Simulation summary

PbCdSTe [R3m, no. 160], (11-20) surface plane, 8.4 Å thick by r2SCAN => electron affinity 3.59 eV
anti-K2NiF4-type Ca4Bi2O, Ge dopant on a Bi site, substituted fraction x = 1/10 by HSE06 => calculated widest gap near the Fermi level 1.320 eV, calculated gap between filled and empty levels 0.000 eV